Compound  System  Method  Remark  Result
(110)-oriented silicon in which every top surface atom carries one H atom  etch step (*Si)(*SiH)SiF2 + HF(g) → (*Si)SiF3 + *SiH2 (HF breaking the Si-Si chain bond; once the site has reacted with 1 HF), 1.25 nm² slab model  transition-state theory on RPBE//r²SCAN+rVV10  r2SCAN+rVV10 missed its lab check on barriers  log10 of the rate of crossing the barrier in s⁻¹ (from the gas at 1 Torr, per free site, 25 °C) -18.4; log10 of the rate of crossing the barrier in s⁻¹ (from the gas at 1 Torr, per free site, 250 °C) -9.4; log10 of the rate of crossing the barrier in s⁻¹ (from the gas at 1 Torr, per free site, 600 °C) -4.5
amorphous SiO2 with 4.1 OH per nm²  reaction O-H* + SiH3Me → O-SiH2Me* + H2 (first ligand exchange), 1.45 nm² cell  transition-state theory on r²SCAN+rVV10  this method missed its lab check on barriers; one patch of a glass that a learned potential made  log10 of the rate of crossing the barrier in s⁻¹ (from the gas at 1 Torr, per free site, 100 °C) -11.5; log10 of the rate of crossing the barrier in s⁻¹ (from the gas at 1 Torr, per free site, 200 °C) -8.8; log10 of the rate of crossing the barrier in s⁻¹ (from the gas at 1 Torr, per free site, 300 °C) -7.1; log10 of the rate of crossing the barrier in s⁻¹ (from the gas at 1 Torr, per free site, 400 °C) -5.8; log10 of the rate constant of crossing the barrier in s⁻¹ (from the adsorbed state, 100 °C) -7.2; log10 of the rate constant of crossing the barrier in s⁻¹ (from the adsorbed state, 200 °C) -3.4
Si0.5Ge0.5(100)-(2×1) with one H per dimer atom  etch step (*Ge)2GeF2 + HF(g) → (*Ge)GeF3 + *GeH (HF breaking the Ge-Ge back bond; once the site has reacted with 1 HF), A = 1.22 nm² per surface cell  transition-state theory on r²SCAN+rVV10  this method missed its lab check on barriers; one random arrangement of the alloy  log10 of the rate of crossing the barrier in s⁻¹ (from the gas at 1 Torr, per free site, 25 °C) -18.5; log10 of the rate of crossing the barrier in s⁻¹ (from the gas at 1 Torr, per free site, 250 °C) -9.3; log10 of the rate of crossing the barrier in s⁻¹ (from the gas at 1 Torr, per free site, 600 °C) -4.2; log10 of the rate constant of crossing the barrier in s⁻¹ (from the adsorbed state, 25 °C) -16.0; log10 of the rate constant of crossing the barrier in s⁻¹ (from the adsorbed state, 250 °C) -3.7; log10 of the rate constant of crossing the barrier in s⁻¹ (from the adsorbed state, 600 °C) 2.8